| Formula | System | Method | Remark | Energy relative to the wurtzite phase [meV per formula unit] |
|---|---|---|---|---|
| lutetium-doped GaN, rocksalt phase, doping level 8.33% of cation sites | σ = 0, single SQS configuration, Ga44Lu4N48 | r2SCAN+rVV10 | this method missed its lab check | 747.1 |
| ZB ZnO containing 8.33% calcium (cation basis) | σ = 0, single SQS configuration, Zn44Ca4O48 | r2SCAN+rVV10 | not checked against measurements | 23.8 |
| planar-constrained hexagonal h-AlN with 25% of the cations replaced by Ca and 25% by Hf | σ = 0, single SQS configuration, Al24Ca12Hf12N48 | DFT-LDA | not checked against measurements | 59.6 |
| hexagonal GaN (layered, basal planes fixed flat) with 6.25% Zn cation-site occupancy and a compensating N-site vacancy fraction of 2.08% | σ = 0, single SQS configuration, Ga45Zn3N47 | HSE06 on r2SCAN+rVV10 geometries | not checked against measurements | 446.0 |
| magnesium-doped ZnO, rocksalt phase, doping level 41.7% of cation sites | σ = 0, single SQS configuration, Zn28Mg20O48 | DFT-LDA | the same calculation in r2SCAN+rVV10 missed its lab check | 8.6 |
| In-substituted AlN (layered hexagonal, no buckling allowed, 25 cation% In in total, packed plane by plane into adjoining basal planes) | Al36In12N48 cell at its equilibrium lattice parameters | HSE06 on r2SCAN+rVV10 geometries | not checked against measurements | 377.3 |
| Zn/Zr co-doped rocksalt GaN with 4.17% Zn and 4.17% Zr on the cation sites | σ = 0, single SQS configuration, Ga44Zn2Zr2N48 | HSE06 on r2SCAN+rVV10 geometries | the same calculation in r2SCAN+rVV10 missed its lab check | 857.3 |
| Ga-doped layered hexagonal Al0.67Sc0.33N (50% of cation sites, layers held flat) | σ = 0, single SQS configuration, Ga24Sc16Al8N48 | DFT-LDA | not checked against measurements | 155.6 |
| ZB GaN containing 50% indium (cation basis) | σ = 0, single SQS configuration, Ga24In24N48 | r2SCAN+rVV10 | not checked against measurements | 14.5 |
| rock salt Ga0.75Sc0.25N with B on 8.33% of the cation sites | stress-free, one quasi-random Ga32Sc12B4N48 cell | GGA-PBEsol | the same calculation in r2SCAN+rVV10 missed its lab check | 404.7 |
| Mg/Ti co-doped rocksalt GaN with 8.33% Mg and 8.33% Ti on the cation sites | σ = 0, single SQS configuration, Ga40Mg4Ti4N48 | GGA-PBEsol | the same calculation in r2SCAN+rVV10 missed its lab check | 613.4 |
| cadmium-doped ZnO, rocksalt phase, doping level 41.7% of cation sites | σ = 0, single SQS configuration, Zn28Cd20O48 | DFT-LDA | the same calculation in r2SCAN+rVV10 missed its lab check | 122.1 |
| layered hexagonal GaN (layers constrained to be planar) with 25% of all cations replaced by Sc, exclusively in alternate basal planes | Ga36Sc12N48 cell at its equilibrium lattice parameters | GGA-PBEsol | not checked against measurements | 265.3 |
| zinc blende AlN with Cr on 41.7% of the cation sites | stress-free, one quasi-random Al28Cr20N48 cell | HSE06 on r2SCAN+rVV10 geometries | not checked against measurements; a structure wasn't relaxed in its final electronic state; an electronic state is unsure; a structure has almost no gap, so the k-mesh may be too coarse | 33.5 |
| planar-constrained hexagonal h-AlN with 12.5% of the cations replaced by Ca and 12.5% by Si | σ = 0, single SQS configuration, Al36Ca6Si6N48 | r²SCAN | not checked against measurements | 284.1 |
| Al0.67Sc0.33N:Mg (rock salt, 6.25 cation% Mg, 2.08% of N sites vacant for charge compensation) | σ = 0, single SQS configuration, Al29Sc16Mg3N47 | r2SCAN+rVV10 | this method missed its lab check | 56.2 |